r2SCAN meta-GGA predicts that Y₃Si₂ (P6₃mc, no. 186) has a mass density of 4.37 g/cm^3, an energy relative to competing phases of 50 meV per atom, a crystal binding energy relative to isolated atoms of 5.10 eV atom⁻¹ and a DOS(EF) of 0.58 per eV per atom.